WSi (P213), (100) surface; DFT (r2SCAN); surface energy: 2.5 J m⁻²
iron germanide Fe13Ge2 (P-1, #2), (012) face; DFT (r2SCAN); surface energy: 2.2 J m⁻²
BaCd4Ge3 (P4/mmm), (102) surface; DFT (r2SCAN); surface energy: 0.5 J m⁻²
Mn3Pd5Sn2 intermetallic (R-3m, #166), (0001) face; DFT (r2SCAN); surface energy: 1.4 J m⁻²
CoGa4Al intermetallic (I4/mcm, #140), (110) face, spin polarization neglected; DFT-PBEsol; surface energy: 1.0 J m⁻²
BaSrNBr (R-3m, #166), (01-18) face; r2SCAN+rVV10; surface energy: 0.4 J m⁻²
thorium niobium carbide ThNb2C2 (C2/c, #15), (131) face; DFT (r2SCAN); surface energy: 1.5 J m⁻²
magnesium platinum oxide MgPtO3 (R3c, #161), (11-23) face; DFT (r2SCAN) (remark: may be polar); surface energy: 2.0 J m⁻²
Nb8Mn (I4/mmm), (100) surface; DFT (r2SCAN); surface energy: 2.5 J m⁻²
ordered MoTe1.5Se0.5 (P3m1, #156), (11-20) face; r2SCAN+rVV10; surface energy: 1.3 J m⁻²
ThNi2H6 (P6/mmm), (10-11) surface, no spin; DFT (r2SCAN); surface energy: 0.9 J m⁻²
calcium silver fluoride CaAgF5 (P-1, #2), (10-2) face; DFT (r2SCAN) (remark: may be polar); surface energy: 0.4 J m⁻²